DFT results

Mg2CdZnO4 in Pm, Ga substituting for Cd (site 1 of 2), 1 in 4 by DFT-r2SCAN -> substitution energy -1.22 eV
rhombohedral lanthanum gallate, substitutional Cd impurity at the Ga site, 1 in every 6 substituted by DFT-r2SCAN -> substitution energy 4.70 eV